DFT results

According to MACE-MPA-0 (machine-learned potential), AgReO₄ scheelite has an energy of formation of -1.43 eV per atom. In the lab, AgReO4 (I41/a) shows a formation enthalpy of -736.38 kJ/mol.
At the DFT (PBE) level, Ga₂NAs (R3m) (remark: doubtful: it includes the strain energy of another functional's geometry) shows an energy of formation of -0.06 eV per atom.
According to DFT (PBE), Ti₂PdZn (P4mm) has an energy of formation of -0.42 eV per atom.
At the DFT (PBE) level, Ga₄P₃As (Amm2) shows an energy of formation of -0.39 eV per atom.
At the DFT (PBEsol) level, SrAl₂Si₂ (P3̄m1) shows an energy of formation of -0.30 eV per atom.
According to DFT (PBE), Ni₂Ge₃ (P3̄m1) has an energy of formation of -0.08 eV per atom.
According to PBE+D3(BJ), Re₃Se₄Cl (P1̄) has an energy of formation of -0.45 eV per atom.
According to DFT (PBE), CdMgSSe (R3m) has an energy of formation of -0.98 eV per atom.